Calculations on Li2Si2O5 (Ccc2) with G0W0@r2SCAN yield an offset of the lowest direct bandgap above the fundamental bandgap in one-shot GW before excitonic corrections of 0.12 eV.
Calculations on CaFe2O2Se2 (P2_1/c) with r²SCAN yield a volume per atom of 19.5 Å³/atom.